Calculated properties

SevenNet-0 (machine-learned potential) predicts that the (110) surface of Sc4Ni2GaGe4 (C2/m) (3.8 Å film) has a surface energy of 1.42 J/m2. vdW-DF-cx gives the (001) surface of CoSeS (P213) (11.1 Å film) (remark: doubtful: it includes the strain energy of another functional's geometry) a surface energy of 0.90 J/m2. HSE06 predicts that the (11-20) surface of Au3Cu (R-3m) (5.7 Å film) (remark: doubtful: it includes the strain energy of another functional's geometry) has a surface energy of 1.08 J/m2. HSE12s predicts that the (101) surface plane of CaCu4Zn2 (I4/mmm) (film thickness 11.7 Å) (remark: doubtful: it includes the strain energy of another functional's geometry) has a surface energy of 1.14 J/m2. PBEsol gives the (100) surface plane of AlLaPtSi2 (I4mm) (film thickness 10.9 Å) a surface energy of 1.18 J/m2. HSE06 predicts that the (010) surface of Mo2AsS2 (P21/m) (4.7 Å film) (remark: doubtful: it includes the strain energy of another functional's geometry) has a surface energy of 1.10 J/m2. r2SCAN predicts that the (10-10) surface plane of CScSnZr (P6_3mc) (film thickness 11.6 Å) has a surface energy of 2.06 J/m2. PBEsol predicts that the (110) surface of CdSiP2 (I-42d) (10.0 Å film) has a surface energy of 0.81 J/m2. r2SCAN-L gives the (0001) surface plane of MoV4 (R-3m) (film thickness 13.0 Å) (remark: doubtful: it includes the strain energy of another functional's geometry) a surface energy of 3.09 J/m2. r2SCAN predicts that the (010) surface plane of Hg2Se4TeZn3 (Imm2) (film thickness 6.3 Å) has a surface energy of 0.32 J/m2. MACE-MPA-0 (machine-learned potential) predicts that the (101) surface plane of ScW (P4/nmm) (film thickness 11.8 Å) has a surface energy of 1.79 J/m2. PET-OMAD-S (machine-learned potential) gives the (100) surface plane of CaCuGe2Pt (I-4m2) (film thickness 6.3 Å) a surface energy of 1.01 J/m2. r2SCAN gives the (11-20) surface of Hg3ZnSe2Te2 (R3m) (11.0 Å film) a surface energy of 0.10 J/m2. PBEsol gives the (110) surface of ZrIr2Zn (Fm-3m) (4.4 Å film) a surface energy of 1.98 J/m2. PBEsol gives the (11-20) surface of CuGaTe2 (P3m1) (6.4 Å film) a surface energy of 0.31 J/m2. HSE06 predicts that the (010) surface plane of IrPdSi2 (P2_1/m) (film thickness 10.5 Å) (remark: doubtful: it includes the strain energy of another functional's geometry) has a surface energy of 1.98 J/m2.